Calculated properties

crystal	symmetry	case	theory	remark	result
gaseous Ca(allyl)2	-	name: bis(allyl)calcium	PBE0-D3(BJ)//ωB97X-D3(BJ)	not checked against measurements	first vertical ionization energy 7.00 eV; AIE 6.70 eV; adiabatic electron affinity 0.36 eV; anion VDE 0.64 eV
amorphous InGaZnO_x (In/Ga/Zn molar ratio 3/1/2)	-	O atom (bonded to 4 In at 2.08 to 2.27 Å), melt-quench model no. 7, without defects	r²SCAN	such values missed their lab check; a learned potential made the glass	oxygen-17 quadrupolar coupling C_Q 4.45 MHz; electric field gradient asymmetry parameter 0.32
GaAs	-	oxygen at an interstitial site, charge state 0, C1 symmetry	r²SCAN	-	O–As bond length at the defect (64-site supercell, single k-point) 1.760 Å; total spin magnetic moment 0 μ_B
amorphous InGaZnO_x (In/Ga/Zn molar ratio 2/3/1)	-	Ga atom (neighbours O at 1.85, 1.88 and 1.91 Å; nearest metal Ga at 3.00 Å; 2.28 Å from the defect) with the most spin in its sphere at an O vacancy holding one H (charge 0; as H on metal; the missing O was bonded to 1 In, 1 Ga and 1 Zn; nearest metals In at 1.9 Å, Zn at 2.1 Å, Ga at 2.3 Å, In at 3.3 Å and In at 3.4 Å)	HSE06 on r2SCAN geometries	not checked against measurements; a learned potential made the glass; it may ionize in a larger cell; this method's Ga and In couplings were 30 to 70% too small in two measured radicals; the isotropic part lacks core polarization; this form is never the stable one in HSE06	a_iso for ⁶⁹Ga 3450 MHz; smallest-magnitude ⁶⁹Ga A-tensor principal value 3367 MHz; intermediate-magnitude principal value of the ⁶⁹Ga hyperfine tensor 3369 MHz; largest-magnitude principal component of the gallium-69 hyperfine interaction 3615 MHz
In3Rh2Ti3	P-62m, no. 189	r2SCAN lattice parameters and atomic positions	PBEsol + Boltzmann transport with a constant relaxation time	the same calculation in r2SCAN missed its lab check on Hall coefficients for a constant mean free path; a component's sign depends on the scattering that is assumed; so anisotropic that a polycrystal's value can lie far from the mean	ordinary low-field Hall coefficient RH for B ∥ a at 295 K (negative for electrons) 1.25 ×10⁻¹⁰ m³/C; ordinary Hall resistivity per unit field ρH/B at 295 K for weak B along c (negative for electron-like conduction) -10.8 ×10⁻¹⁰ m³/C; ordinary Hall coefficient R0 in the weak-field limit at 295 K, averaged over directions (negative for electron-like carriers) -2.78 ×10⁻¹⁰ m³/C
wurtzite AlN with Ga on 83.3% of the cation sites	-	stress-free, one quasi-random Ga40Al8N48 cell	r²SCAN	the same calculation in r2SCAN+rVV10 missed its lab check	ε∞,⊥ 5.14; high-frequency dielectric constant parallel to the c axis 5.30
hydroxylated monoclinic HfO2(-111), with 2.3 terminal OH and 2.3 bridging OH per nm²	-	band of the umbrella of CH3 bonded to N (2 modes per cell) at the reacting site after the step O-H* + SiMe2(NMe2)2 → O-SiMe2(NMe2)* + HNMe2, 1.3 nm² cell	rev-vdW-DF2	not checked against measurements; the product may have lower forms	IR intensity per cell with the field normal to the surface 0.3 km/mol
gaseous Mo(NMe2)2⁺	-	quartet, cation of: bis(dimethylamido)molybdenum	r2SCAN-D4//ωB97X-D3(BJ)	the doublet is spin-contaminated, so the true gap may differ much	electronic energy of the doublet relative to the quartet 0.52 eV
H in-diffusion saddle point at the (110)-oriented W surface	-	end states: most stable surface site and most stable subsurface site down to 2.15 Å, moving atom: the most weakly adsorbed of 9 H per cell (15.8 nm⁻²), others remain adsorbed	rev-vdW-DF2	the saddle leads to a state with another adatom moved	H height above the topmost atoms of the clean surface -0.26 Å; H–W NN distance 1.83 Å; interatomic distance between H and the closest other H 2.17 Å; nearest-neighbor H–H distance between this atom and the rest of the layer 2.17 Å; q_Bader(H) -0.49 e
CoSi	P213	interstitial N	RPBE + defect scattering theory	not checked against measurements; only the initial slope, as a whole at.% may add far less; it's magnetic in only some functionals; may not be converged with the cell's size	residual resistivity per atomic percent in the dilute limit 1050 μΩ cm per at.%
aqueous conversion of [MoO3(C3H2O4)(H2O)]²⁻ (distorted octahedral, singlet, ligand bound by 2 carboxyl O) to [MoO3(C3H2O4)(H2O)]²⁻ (octahedral, singlet, ligand bound by 2 carboxyl O)	-	ligand, in any protonation state: malonate	ωB97M-V/SMD//B3LYP-D4 with no outer waters	not checked against measurements	standard-state Gibbs free energy change (25 °C) 5.3 kJ/mol
clean C54-TiSi2(001) slab	-	N atom (bonded to 2 C and Hf; one of 2 alike) of intact adsorbed Hf(NMe2)4, θ = 0.64 nm⁻²	PBEsol ΔSCF on r2SCAN+rVV10 geometries	not checked against measurements; the thin slab distorts; the surface is metastable, as it has a lower form	N 1s core-level shift relative to N bonded to 2 C and Hf in gas-phase Hf(NMe2)4 (adsorbate-free surface's work function added) -0.90 eV
wurtzite AlN	P63mc	Ga on Al's site, charge 0, atom: Al with 4 N at 1.88 to 1.90 Å, 3.1 Å from the defect	HSE06 ΔSCF on r2SCAN geometries	such values missed their lab check, which had only other elements	Al 2p core-level shift (CLS) referenced to the ideal bulk crystal -0.03 eV
polar orthorhombic (Pca21) HfO2 with Ce on 6.25% of the cation sites	-	clamped to the polar phase's (111) plane at -3% biaxial strain, in its own lowest orientation, one quasi-random Hf30Ce2O64 cell	PBEsol	not checked against measurements	total energy difference with respect to the Pca2_1 ferroelectric film -0.8 meV per formula unit
4H-SiC	P63mc	Au on Si's site, 4H polytype, hexagonal (h) Si site, neutral, 3 unpaired electrons, averaged over directions	r2SCAN + T-matrix and Boltzmann transport	this method missed its lab check; leaves out scattering by the defect's spin or reorientation	300 K lattice thermal conductivity at a defect density of 1E17 cm-3 425 W m⁻¹ K⁻¹; lattice thermal conductivity (LTC) with 1 × 10^18 defects/cm^3 at T = 300 K 403 W m⁻¹ K⁻¹; lattice thermal conductivity (LTC) with 1 × 10^19 defects/cm^3 at T = 300 K 309 W m⁻¹ K⁻¹; kph (300 K, defect conc. 1e20 cm⁻³) 138 W m⁻¹ K⁻¹
Nd-substituted wurtzite AlN (25% cation-site substitution)	-	zero pressure, one Al36Nd12N48 SQS	HSE06 on r2SCAN+rVV10 geometries	this method missed its lab check; 4f levels left out	theoretical VBM–CBM gap (counting any defect levels) 3.45 eV
bare TiN(100) slab	-	reaction Ru(tmm)(CO)3 → C7H5O3Ru* + H* (by C-H scission, with the H going to the surface's N; Ru(tmm)(CO)3 = tricarbonyl(trimethylenemethane)ruthenium), 1.16 nm² periodic slab model	r2SCAN+rVV10	not checked against measurements	energy of the adsorbed products relative to the separated reactants 0.11 eV
amorphous InGaZnO4 of low density (4.75 g/cm³)	-	In atom (bonded to 6 O at 2.09 to 2.42 Å), defect-free, quenched sample 2	LAK on r2SCAN geometries	such values missed their lab check, which had only other elements; a learned potential made the glass	indium-115 quadrupolar coupling C_Q -280 MHz
the intermediate in the aqueous cleavage of the Si-O bond of Si(OSiH3)(OH)2-OSiH3 (a cluster model of SiO2) by OH⁻	-	3 further explicit waters, etchant at 1 mol/L, associative path; at this point: adduct	B3LYP-D4/C-PCM	-	Si(central)–O(leaving) bond length 1.793 Å
Cl at the coincidence interface of Ru(0001) with Si-terminated 3C-SiC(111)	-	one solute atom per 0.76 nm², matched at 4:3 surface cells, rotated by 30°, SiC strained by 1.4% and 1.4%	RPBE	not checked against measurements; an idealized interface, with no sites tried inside the SiC	ΔE_seg for the most stable segregation site, bulk Ru substitutional reference (negative = attractive) -1.83 eV
dimer-reconstructed Si(100)-(2×1) surface with each dimer atom capped by one F	-	etch step F2(g) → F (on a further Si and a further Si) + F (on a further Si), with the surface's Si-Si parted (the first reaction of F2 near the Ge-Si back bond of (*Si)GeF3; once the site has reacted with 2 F2; Ge in place of the reacting Si atom), in-plane supercell area: 1.18 nm2	r2SCAN+rVV10	this method missed its lab check on barriers; another bond may react more easily; the saddle may be that of another motion	E(TS) − E(adsorbed state) 0.04 eV; ΔETS (relative to the separated reactants) -0.13 eV; backward reaction barrier 5.60 eV; largest cumulative energy rise between any state and a later one on the reaction pathway 0.04 eV
near-interface oxygen vacancy in a-Al2O3/a-In3GaZn2O8	-	site in the amorphous In3GaZn2O8 film, 0.6 Å off interface 2, bonds to 1 aluminum, 1 gallium and 1 indium	HSE06	one site in one model; one charge is only metastable; the glass itself may hold the carrier; not converged with the cell's size; a lower structure may be missing; this method missed its lab check	(+2/0) charge transition level above the VBM of amorphous Al2O3 3.14 eV; Ec − E(+2/0), amorphous Al2O3 2.30 eV
near-interface oxygen vacancy in a-Al2O3/a-InGaZnO4	-	mixed In/Zn coordination (2 In, 2 Zn), 1.6 Å inside a-InGaZnO4 from interface 2, EF at the top of the a-InGaZnO4 valence band, μ set by molecular O2	r²SCAN	one site in one model; includes a wider rearrangement of the stack; not checked against measurements	E^f (q = +1) 2.40 eV
Lu-substituted wurtzite GaN (8.33% cation-site substitution)	-	(0001) film, biaxial strain ε = -3%, one quasi-random cation arrangement in a Ga44Lu4N48 cell	r2SCAN+rVV10	not checked against measurements	electromechanical coupling coefficient k_t² 0.7 %
Sn5Li13	P-3m1, no. 164	r2SCAN lattice parameters and atomic positions	r2SCAN + Boltzmann transport with a constant mean free path	this method missed its lab check; so anisotropic that a polycrystal's value can lie far from the mean	Hall carrier concentration nH at 295 K (from the magnitude of the mean RH) 1.52 ×10²² cm⁻³; ratio of Hall mobility to mean free path (in nm) at 295 K 1.61 cm²/Vs
Sc_Ga–V_N complex at the 180° (21-30) domain wall in wurtzite GaN	-	IDB* domain wall, kink-to-kink distance 2½ cells, step carried by the kinks already present, charge +1, two-site defect at (0.333, 0.667, 0) and (0.333, 0.667, -0.5) of the nonpolar parent unit cell, planar defect density of 1 per 87 Å² of wall	LDA on r2SCAN+rVV10 geometries	not checked against measurements; uncorrected for its images' field, which can attract the wall	barrier to the wall stepping through the defect in the more favorable direction 0.541 eV; activation energy of the single wall step that crosses the defect, taken in the harder direction 0.551 eV; largest overall uphill energy for the domain wall to get past the defect, easier of the two directions 1.578 eV; overall migration barrier of the domain wall past the defect in the harder direction 1.634 eV
P42/nmc tetragonal ZrO2, Sr on 3.12% of cation sites, compensating O vacancies on 1.56% of O sites	-	film constrained in plane to the (001) net of the polar phase, biaxially strained by -3%, own lowest-energy orientation, alloy modeled by one Zr31SrO63 SQS	r2SCAN+rVV10	this method missed its lab check	total energy difference with respect to the Pca2_1 ferroelectric film -9.0 meV per formula unit
unimolecular gas-phase decomposition of In(NH2)2 to In(NH2) + NH2	-	-	r2SCAN-D4//ωB97X-D3(BJ)	not checked against measurements	BDE at 0 K 1.25 eV
bare Cu(111)	-	reaction [C8H20NSi]* + Hf(NMe2)4 → NMe2* + [C8H20NSi]Hf(NMe2)3* (Hf(NMe2)4 = tetrakis(dimethylamido)hafnium) at a full inhibitor layer of butyl(dimethylamino)dimethylsilane (bound by SiMe2(nBu)(NMe2) → SiC8H20N* + ½ H2; 1.3 per nm²), 1.48 nm² cell	optB88-vdW//r2SCAN+rVV10	not checked against measurements	energy of the adsorbed products relative to the separated reactants 0.06 eV
the gas-phase reaction cyclo[CH2CHCHCH2CHCHCHCH] → cyclo[CHCHCHCHCHCHCHCH] + H2	-	-	ωB97M-V//PBE0-D3(BJ)	this method missed its lab check on main-group barriers	enthalpy barrier at 298 K for one step 304.9 kJ/mol
3-atom Pt cluster on the bare α-Al2O3(0001) surface	-	lowest in energy among the heaped or upright isomers	r2SCAN+rVV10	-	shortest Pt-Pt bond length in the cluster 2.44 Å; minimum distance to surface O atoms 2.08 Å; cluster net charge from Bader analysis -0.37 e; Hirshfeld net spin population N↑ − N↓ of the cluster 0.0 μ_B; adhesion energy relative to the free cluster frozen in its supported geometry (positive = bound) 3.77 eV
neutral aqueous hydrolysis of GeH3–SiH3 (a cluster mimicking SiGe) at the Ge–Si bond	-	direct mechanism in pure water, no adduct, 3 extra explicit H2O	B3LYP-D4/C-PCM	this method missed its lab check; ωB97M-V's barriers for Ge and SiGe are far above those from measured etch rates	Gibbs energy change at 25 °C on going from the structure at the foot of the ωB97M-V barrier to the one at its top 204.1 kJ/mol